First-principles data

Calculations on an ordered monolayer of the thiol C10H5F17S (R-SH → RS* + ½ H2, R = 1H,1H,2H,2H-perfluorodecyl) on pristine (111) facet of Ir (coverage 3.14 molecules nm⁻², 2 per surface cell) with rev-vdW-DF2 yield a tail gauche bond count of 0 per cell, an average number of bonds formed with the substrate of 2.5 per molecule and a bond length ⟨r(S_mol–Ir_surf)⟩ of 2.47 Å.

With PBEsol on r2SCAN+rVV10 geometries, we obtain for rutile TiO2 with 2 Ti replaced by Al and 1 by Mo in a supercell of 8 formula units (stress-free orthorhombic cell (Imm2), most stable ordering examined, axes of the rutile prototype with a ≤ b) (remark: not checked against measurements; functionals give different space groups) a Born effective charge along c averaged over all Mo ions of 8.75 e.

Calculations on a nearest-neighbor V_{Y}–H_{i} pair in bixbyite Y2O3 (charge -1, spin 1/2, on the Y site with 6 O at a mean 2.28 Å, about C1 symmetry, nucleus: Y with 6 O at 2.21 to 2.35 Å, 2.34 Å from the atom with the most spin) with PBEsol on HSE06 geometries (remark: this charge is never the stable one) yield a ∫(ρ↑ − ρ↓) dV over the atom's Voronoi cell of -0.008 electrons.

Calculations on an In atom (bonded to 5 O; 2.68 Å from the defect) at two interstitial H from a split H2 (charge 0; as one H on metal and a hydroxyl; the metals nearest to either H are Zn at 1.7 Å, In at 2.1 Å, Zn at 2.5 Å, Zn at 2.5 Å and In at 2.7 Å) in a-InGaZnO4 (cooling rate 270 K/ps) with HSE06 on r2SCAN geometries (remark: such values missed their lab check, which had only other elements; a learned potential made the glass; the sign means little, as η is near 1) yield a ¹¹⁵In NQCC (C_Q) of -381 MHz.

With rev-vdW-DF2, we obtain for Ni(acac)2 adsorbed on Ni/Si-terminated NiSi(010) (axes b < a < c) (acac: acetylacetonate) a ΔZPE_ads of -0.08 eV, a q_ads (Bader) of -2.54 e, a ΔΦ_ads at an area of 1.73 nm² per adsorbate of -0.98 eV and a top harmonic vibrational frequency of the adsorbed species of 3095 cm⁻¹.

With optB88-vdW//rev-vdW-DF2, we obtain for the reaction HCOOH* → CHOH* + O* on Rh(111) precovered with 1.3 hfac per nm² (1.57 nm² cell, hfac: hexafluoroacetylacetonate) (remark: not checked against measurements) a reaction energy relative to isolated adsorbed species, without coadsorbate interactions of 0.23 eV.

Calculations on an O atom (bonded to 2 In and 1 Ga; 2.70 Å from the defect) at interstitial H (charge -1; as a hydroxyl; nearest metals In at 2.5 Å, In at 2.6 Å, In at 2.7 Å, In at 2.7 Å and In at 3.0 Å) in amorphous multicomponent oxide with In, Ga and Zn cations in a mole ratio of 10:1:1 with r2SCAN meta-GGA (remark: such values missed their lab check; a learned potential made the glass; it may ionize in a larger cell; metals trap two of the electrons, and in HSE06 such forms are almost never as stable as charge +1; includes a lasting rearrangement of the glass) yield an oxygen-17 quadrupolar coupling C_Q of -3.33 MHz and an EFG tensor asymmetry of 0.74.

Calculations on the reaction Si-H* + AlEt3 → Si-Et* + AlHEt2 (ligand's swap with surface hydrogen) on Si(100)-(2×1), with one H on each dimer atom (1.18 nm² cell) with transition-state theory on r2SCAN+rVV10 (remark: not checked against measurements) yield a lg(k/s⁻¹) for passage over the barrier from the adsorbed state at 100 °C of -0.9, a lg(k/s⁻¹) for passage over the barrier from the adsorbed state at 200 °C of 1.7, a lg(k/s⁻¹) for passage over the barrier from the adsorbed state at 300 °C of 3.3 and a lg(k/s⁻¹) for passage over the barrier from the adsorbed state at 400 °C of 4.5.

Calculations on an O atom (bonded to 1 In and 2 Ga; 3.51 Å from the defect) at an O vacancy (charge +2; the missing O was bonded to 4 In; nearest metals In at 2.2 Å, In at 2.4 Å, In at 2.6 Å, Ga at 2.7 Å and In at 2.8 Å) in amorphous multicomponent oxide with In, Ga and Zn cations in a mole ratio of 2:3:1 with LAK on r2SCAN geometries (remark: such values missed their lab check; a learned potential made the glass; the sign means little, as η is near 1) yield an oxygen-17 quadrupolar coupling C_Q of 3.66 MHz.

With r2SCAN meta-GGA, we obtain for an O vacancy near the interface of monoclinic ZrO2(001) on amorphous SiO2 (at a depth of 0.6 Å in amorphous SiO2 from interface 2, with 1 Si and 1 Zr nearest neighbors) (remark: one site in one model; a metastable level in HSE06; the same calculation in HSE06 missed its lab check) a height of the +1/0 charge-state transition level above the valence band maximum of monoclinic ZrO2 of 2.55 eV.

With HSE06 ΔSCF on r2SCAN+rVV10 geometries, we obtain for a C atom (bonded to 3 H and C; 2.9 Å above the adsorbate-free surface's top heavy atom; one of 2 alike) of intact adsorbed AlEt3 on clean GaAs(110) surface (surface concentration Γ = 0.74 nm⁻²) (remark: not checked against measurements; partly dissociated, with a bond stretched by over 18%) a ΔEB(C 1s) relative to C bound to 3 H and C in the free Al(C2H5)3 molecule of -0.79 eV.

Calculations on a nearest-neighbor Li_{Al}–Mg_{Al} pair in AlN (charge -1, spin 1, about Cs symmetry, nucleus: N with 3 Al at 1.90 to 1.91 Å and 1 Li at 2.23 Å, 3.48 Å from the atom with the most spin) with r2SCAN on HSE06 geometries (remark: in a test radical the isotropic part was over 25% off the all-electron value) yield an isotropic part of the nitrogen-14 hyperfine tensor of 20.6 MHz and an axial part b of the ¹⁴N hyperfine interaction (A∥ = a_iso + 2b) of 16.6 MHz.

With TASK on r2SCAN geometries, we obtain for Sn-substituted GaAs (F-43m, As-site dopant fraction 6.25%, dopant concentration 1.4×10²¹ cm⁻³) (periodic dopants in charge state q = 0, undoped lattice parameters from r2SCAN, w/o SOC) (remark: not checked against measurements) a Bloch spectral weight of the unfolded band at the Fermi level EF of 59 %, a Sn character of the band at the Fermi surface of 19 % and a fraction of the band on the replaced host atom prior to doping, at the Fermi surface of 4.5 %.

Calculations on a recoiling Hf atom in HfO2 (monoclinic baddeleyite structure, axes a < b < c, β = 99°, bonded to 7 O, 192-atom cell at 0 K, kicked about 3° off the line of one of its bonds, away from that neighbour, 16° from pointing at a bonded neighbour, 68° from the c axis, on a line that passes 0.6 Å from the O atom 2.1 Å ahead, one trajectory after a recoil of 61.6 eV) with r2SCAN molecular dynamics yield an E_kin of the PKA at 92.54 fs of 3.59 eV, an E_kin of the PKA at 139.33 fs of 0.82 eV, an E_kin of the PKA at 206.21 fs of 0.61 eV, an E_kin of the PKA at 310.59 fs of 0.19 eV, an E_kin of the PKA at 464.34 fs of 0.96 eV and an E_kin of the PKA at 696.83 fs of 0.33 eV.

With DFT (PBEsol), we obtain for the loosely packed step along the [11-2] direction on the (111) facet of Ni (Fm-3m, #225) (Ni atom coordinated by 6 atoms within 2.94 Å, non-reconstructed (465) vicinal with single-height steps separating terraces of width 12.2 Å) a displacement u⊥ from the bulk lattice site (normal to the vicinal plane, positive outwards) of -0.12 Å, a mean bond-length relaxation (d − d_bulk)/d_bulk of -2.7 %, an occupied d-band center relative to the Fermi level of -1.62 eV and a magnetic moment on the atom of 0.77 Bohr magnetons.

Calculations on a freestanding 1.09 nm thick membrane with (001) surface orientation, made of HfSi2 (Cmcm, #63) (number of atomic layers: 6, T: 300 K, transport axis: [1-10]) with r2SCAN meta-GGA (remark: not checked against measurements) yield a Sharvin conductance per width GSh/W at a Fermi-level offset of -0.2 eV of 5.05 G₀/nm, a Sharvin conductance per width GSh/W at a Fermi-level offset of -0.1 eV of 4.44 G₀/nm, a Sharvin conductance per width GSh/W at a Fermi-level offset of +0.1 eV of 4.02 G₀/nm and a Sharvin conductance per width GSh/W at a Fermi-level offset of +0.2 eV of 3.73 G₀/nm.